{"compound": "triclinic ordered Hf0.5Zr0.5BrCl3", "space_group": "P1, No. 1", "method": "DFT (LDA)", "highest zone-centre vibration of the computed cell [cm⁻¹]": 402.8}
{"compound": "tetragonal ordered Si0.75Ge0.25", "space_group": "P-4m2, No. 115", "method": "DFT (LDA)", "highest zone-centre vibration of the computed cell [cm⁻¹]": 498.1, "energy of mixing from Ge and Si in the Fd-3m structure [meV/atom]": 8.024}
{"compound": "tetragonal CdGa2Se4", "space_group": "P-42m, No. 111", "method": "DFT-PBEsol", "highest zone-centre vibration of the computed cell [cm⁻¹]": 265.4}
{"compound": "rock-salt PbSe", "space_group": "Fm-3m", "method": "DFT-PBE", "highest zone-centre vibration of the computed cell [cm⁻¹]": 79.61}
{"compound": "Pb10ZnCdTe12", "space_group": "C2/m", "method": "MACE-MPA-0 (machine-learned potential)", "highest zone-centre vibration of the computed cell [cm⁻¹]": 110.2}
{"compound": "rhombohedral LaInO3", "space_group": "R-3c, No. 167", "method": "DFT-PBEsol", "highest zone-centre vibration of the computed cell [cm⁻¹]": 628.0}
{"compound": "tetragonal ordered InSb0.5As0.5", "space_group": "P-4m2, No. 115", "method": "DFT (LDA)", "highest zone-centre vibration of the computed cell [cm⁻¹]": 205.6}
{"compound": "triclinic ordered Al0.5In0.5Se", "space_group": "P1, No. 1", "method": "rVV10", "highest zone-centre vibration of the computed cell [cm⁻¹]": 321.5}
{"compound": "monoclinic ZrPdTe4", "space_group": "C2/m, No. 12", "method": "MACE-MPA-0 (machine-learned potential)", "highest zone-centre vibration of the computed cell [cm⁻¹]": 164.8}
{"compound": "zinc-blende ZnS", "method": "DFT-PBE", "highest zone-centre vibration of the computed cell [cm⁻¹]": 309.4}
{"compound": "cubic ordered InSb0.75As0.25", "space_group": "P-43m, No. 215", "method": "PBE+D3(BJ)", "highest zone-centre vibration of the computed cell [cm⁻¹]": 192.1, "energy of mixing from InSb and InAs in the F-43m structure [meV/atom]": 14.72}
{"compound": "orthorhombic YAl2N3", "space_group": "Pmmm, No. 47", "method": "PET-OMat-S (machine-learned potential)", "highest zone-centre vibration of the computed cell [cm⁻¹]": 730.2}
{"compound": "diamond-cubic Ge", "space_group": "Fd-3m, No. 227", "method": "DFT-PBE", "highest zone-centre vibration of the computed cell [cm⁻¹]": 272.1}
{"compound": "Sn4SSe2Te", "space_group": "Pmmm", "method": "DFT-PBEsol", "highest zone-centre vibration of the computed cell [cm⁻¹]": 165.9}
{"compound": "ordered PbI1.75Br0.25", "system": "2D sheet", "method": "PET-OMat-S (machine-learned potential)", "highest zone-centre vibration of the computed cell [cm⁻¹]": 117.6}
{"compound": "tetragonal BaS3", "space_group": "P-421m, No. 113", "method": "DFT-PBE", "highest zone-centre vibration of the computed cell [cm⁻¹]": 448.9}